First-principles data

non-polar orthorhombic (Pbcn) HfO2 with Ti on 12.5% of the cation sites, clamped to the polar phase's (001) plane at -2% biaxial strain, in its own lowest orientation, one quasi-random Hf28Ti4O64 cell / DFT (PBEsol) (remark: not checked against measurements) / short lattice constant of the pseudocubic cell 4.878 Å / intermediate pseudocubic lattice parameter 5.104 Å / longest cell edge in the pseudocubic setting 5.689 Å
Sc-doped tetragonal (P42/nmc) ZrO$_2$ with Sc on 12.5% of cation sites and compensating vacancies on 3.12% of O sites, polar-phase (111) in-plane lattice, ε$_∥$ = -2%, this phase in its lowest-energy epitaxial orientation, single quasirandom Zr$_{28}$Sc$_4$O$_{62}$ supercell / DFT (LDA) (remark: not checked against measurements) / short lattice constant of the pseudocubic cell 5.010 Å / intermediate pseudocubic lattice parameter 5.026 Å / longest cell edge in the pseudocubic setting 5.057 Å
Gd-doped tetragonal (P42/nmc) Hf$_{0.25}$Zr$_{0.75}$O$_2$ with Gd on 6.25% of cation sites and compensating vacancies on 1.56% of O sites, unstressed, disorder represented by a single Zr$_{23}$Hf$_7$Gd$_2$O$_{63}$ quasirandom cell / DFT (LDA) (remark: not checked against measurements) / short lattice constant of the pseudocubic cell 5.046 Å / intermediate pseudocubic lattice parameter 5.062 Å / longest cell edge in the pseudocubic setting 5.092 Å
t-phase Hf$_{0.75}$Zr$_{0.25}$O$_2$ (space group P42/nmc) with 6.25 cation% Ge, unstressed, disorder represented by a single Hf$_{23}$Zr$_7$Ge$_2$O$_{64}$ quasirandom cell / DFT (PBEsol) (remark: not checked against measurements) / short lattice constant of the pseudocubic cell 5.044 Å / intermediate pseudocubic lattice parameter 5.049 Å / longest cell edge in the pseudocubic setting 5.187 Å
antipolar Pbca-Hf$_{0.5}$Zr$_{0.5}$O$_2$ with 6.25% of the host cations replaced by erbium and 1.56% of the oxygen sites left vacant to compensate, polar-phase (001) in-plane lattice, ε$_∥$ = +2%, this phase in its lowest-energy epitaxial orientation, single quasirandom Hf$_{15}$Zr$_{15}$Er$_2$O$_{63}$ supercell / DFT (PBEsol) (remark: not checked against measurements) / short lattice constant of the pseudocubic cell 4.946 Å / intermediate pseudocubic lattice parameter 5.150 Å / longest cell edge in the pseudocubic setting 5.357 Å
antipolar orthorhombic (Pbca) ZrO2 with Y on 3.12% of the cation sites and Cl on 1.56% of the anion sites, stress-free, one quasi-random Zr31YO63Cl cell / DFT (PBEsol) (remark: not checked against measurements) / short lattice constant of the pseudocubic cell 5.049 Å / intermediate pseudocubic lattice parameter 5.093 Å / longest cell edge in the pseudocubic setting 5.269 Å
Ga-doped monoclinic Hf$_{0.25}$Zr$_{0.75}$O$_2$ (P21/c) with Ga on 12.5% of cation sites and charge-compensating vacancies on 3.12% of O sites, unstressed, disorder represented by a single Zr$_{21}$Hf$_7$Ga$_4$O$_{62}$ quasirandom cell / DFT (r2SCAN) (remark: not checked against measurements) / short lattice constant of the pseudocubic cell 5.123 Å / intermediate pseudocubic lattice parameter 5.166 Å / longest cell edge in the pseudocubic setting 5.316 Å
monoclinic P21/c HfO$_2$ co-doped with Mg (3.12%) and Nb (6.25%) on the cation sublattice, unstressed, disorder represented by a single Hf$_{29}$Nb$_2$MgO$_{64}$ quasirandom cell / DFT (PBEsol) (remark: not checked against measurements) / short lattice constant of the pseudocubic cell 5.084 Å / intermediate pseudocubic lattice parameter 5.163 Å / longest cell edge in the pseudocubic setting 5.264 Å